DFT results

At the DFT-PBEsol level, low quartz (silica) (remark: doubtful) shows a hole effective mass (harmonic mean over directions) of 3.316 m_0.

According to DFT-PBE, LiHS (space group Pmc21) has a hole effective mass (harmonic mean over directions) of 0.986 m_0.

According to DFT (r2SCAN), cubic tin carbide (SnC) (space group F-43m) (on the lattice of TiC) has a hole effective mass (harmonic mean over directions) of 0.293 m_0, a modulus of rigidity (Hill average) of 91.41 GPa, an E_Hill of 249.6 GPa, a c11 of 373.6 GPa and a c12 of 277.2 GPa.

According to DFT-PBEsol, pyrite-type CdSe2 (space group Pa-3) (-1% biaxial strain in the (001) plane) has a hole effective mass (harmonic mean over directions) of 0.363 m_0, a strain energy of 1.292 meV/atom and a mean biaxial stress (tension positive) of -0.787 GPa.